First-principles data

PET-OMat-S (machine-learned potential) predicts that silicon at the phosphorus position in CuAu-ordered GaInP$_{2}$ (substitution level 1/16) has a substitution energy of 1.4 eV.